First-principles data

DFT-r2SCAN gives Mg₄NiPtS₈ [C2/m] (+1.6% [100] uniaxial strain) a lattice constant a of 12.88 Å, a cell length b of 7.056 Å, a c-axis lattice parameter of 7.292 Å, a density ρ of 3.702 g cm⁻³, an average nearest-neighbor distance ⟨dNN⟩ of 2.376 Å and a shortest S–neighbor distance in the first coordination shell of 2.300 Å.
DFT-PBEsol predicts that BaSe2Te [P-421m] has a ΔHf of -1.11 eV/atom.
GAM gives S₃Se₅VW₃ [P3m1] a magnetization M of 0.07 μB/atom.
DFT-HSE06 predicts that Co₃Ge₃PdSi [Cm] ((100) biaxial strain, ε = -0.8%) has a calculated VBM–CBM gap of 0.00 eV.
PET-OMAD-S+D3(BJ) (machine-learned potential) predicts that Cl₂Li₅N [Immm] has a ΔHf of -1.23 eV/atom.
HSE06+BSE predicts that Al₂BaBi₂O₇ [R32] (-1% [0001] uniaxial strain) has an exciton binding energy (lowest direct state) of 0.746 eV, an energy of the first bright exciton of 3.903 eV and an index of refraction n at a wavelength of 589 nm accounting for electron-hole attraction of 2.028.
DFT-PBEsol predicts that BaPt₄Y [F-43m] has a reflectance at 589 nm of 58.92 %, an index of refraction n for 589 nm light of 2.925, an extinction coefficient at 589 nm of 3.616, an index of refraction n for 193 nm light of 2.007 and an extinction coefficient at 193 nm of 1.895.
DFT-PBEsol predicts that As₄Co₄Y₃ [Immm] has a bulk modulus B0 of 136 GPa.
DFT-r2SCAN gives strontium digallide (SrGa₂) [P6/mmm] a DOS within ~0.2 eV of EF of 0.384 states/eV per atom, an average Fermi velocity of 6.081 10⁵ m/s, an isotropic shear modulus μ (Hill approximation) of 37.51 GPa, a Young's modulus (Voigt–Reuss–Hill average) of 89.53 GPa, a C11 of 119.6 GPa and a C12 of 27.61 GPa.
DFT-r2SCAN gives Ag₂SbSnTe₄ [P2/m] a V/N of 28.0 Å3/atom.
SCAN+rVV10 gives W4Mo3 [R-3m] a DOS within ~0.2 eV of EF of 0.465 states/eV per atom.
SevenNet-l3i5 (machine-learned potential) gives InGaF6 [R-3] a V/N of 14.2 Å3/atom.